Crystal & Symmetry & System & Method & Result \\
\hline
AgNiP & P4/nmm & - & DFT-r2SCAN & near-Fermi-level density of states (DOS, window half-width ≈ 0.2 eV) 0.684 states/eV per atom; isotropically averaged Drude plasma energy 5.482 eV; ωp (basal plane) 5.855 eV; c-axis Drude plasma frequency 4.647 eV; ⟨ρλ⟩ (orientational average) 8.411 10⁻¹⁶ Ω m²; product of resistivity and electron mean free path in the ab plane 7.471 10⁻¹⁶ Ω m² \\
AgTiZr4 & P4/mmm, tetragonal & - & PBEsol+DMFT & largest long-lived d-shell local moment in the paramagnetic state 0.290 μB; largest instantaneous d-shell magnetic moment 1.677 μB; mass enhancement m*/m 1.072 \\
CuCo2W & I4/mmm, tetragonal & - & MACE-MPA-0 (machine-learned potential) & lowest ω_opt(Γ) (< 0 if imaginary) 147.2 cm⁻¹ \\
AlGa3SbAs3 & Amm2, orthorhombic & - & MACE-MPA-0 (machine-learned potential) & mean atomic volume 25.1 Å³/atom \\
Zr4S7Te & R3m & - & DFT-PBEsol & Hill shear modulus 25.35 GPa; aggregate Young's modulus Y (VRH) 62.76 GPa; C11 71.03 GPa; C12 21.72 GPa; C13 21.96 GPa; C33 87.33 GPa \\
MgCd2O3 & P-3m1 & +0.75% biaxial strain in the (0001) plane & PET-OMat-S (machine-learned potential) & E_strained − E_unstrained 0.952 meV per atom; average in-plane stress (tensile positive) 1.646 GPa \\
InSiTe3 & C2/m, monoclinic & - & DFT-HSE06 & calculated Eg^dir 1.196 eV \\
InNaK2I4 & P2/m, monoclinic & -0.75% uniaxial strain parallel to [010] & DFT-PBEsol & mean atomic volume 39.8 Å³/atom \\
Ti2Hf2As & P-3m1, trigonal & - & MGGAC & near-Fermi-level density of states (DOS, window half-width ≈ 0.2 eV) 0.613 states/eV per atom \\
SnCu2 & Fm-3m, cubic & - & DFT (LDA) & near-Fermi-level density of states (DOS, window half-width ≈ 0.2 eV) 0.369 states/eV per atom; mean Fermi velocity ⟨vF⟩ 11.37 10⁵ m/s \\
Ni4Cu3 & R3 & on the lattice of Pt4Cu3 & PBEsol+SOC & near-Fermi-level density of states (DOS, window half-width ≈ 0.2 eV) 1.391 states/eV per atom; highest spin moment of any atom 0.498 μB; largest single-atom μ_orb (magnitude) 0.062 μB \\
Mo4Ta2Nb3 & P-3m1, trigonal & - & MACE-MPA-0 (machine-learned potential) & compression modulus 251 GPa \\